DFT results

α-cristobalite SiO2(101) with 4.9 single silanols per nm², band of the rock of CH3 bonded to Si (mixed with the antisymmetric Si-C stretch of CH3 bonded to Si; the 2nd highest in wavenumber of 3 such; 2 modes per cell) at the reacting site before the step O-SiMe3* + Sn(NMe2)4 → O-Sn(NMe2)3* + SiMe3(NMe2) (earlier: SiMe3(NMe2) binds at O-H and loses NMe2 as HNMe2), 1.6 nm² cell; rev-vdW-DF2 (remark: not checked against measurements); out-of-plane IR intensity per cell: 0.3 km/mol